DFT results

Calculations on CaTm5MgS8 (Immm) with GGA-PBEsol (remark: 4f moments left out) yield a magnetic moment per atom of 0.0 Bohr magnetons per atom.